compound, case, theory, remark, "chemical shift of the silicon 2p3/2 binding energy relative to Si with one N and 3 C neighbours in N,N-dimethyltrimethylsilylamine vapour [eV]", initial-state part of the Si 2p3/2 shift (relative to Si bonded to N and 3 C in gaseous SiMe3(NMe2)) [eV], final-state (screening) part of the Si 2p3/2 shift (relative to Si bonded to N and 3 C in gaseous SiMe3(NMe2)) [eV]
α-quartz SiO2(10-10) with 7.6 vicinal silanols per nm², "Si atom (in C3H9Si; bonded to 3 C, and to O of the surface) of the adsorbed product of the step O-H* + SiMe3(NMe2) → O-SiMe3* + HNMe2, adsorbate coverage of 0.76 per nm²", r2SCAN ΔSCF on r2SCAN+rVV10 geometries, not checked against measurements; the product may have lower forms, 0.69, 1.19, -0.50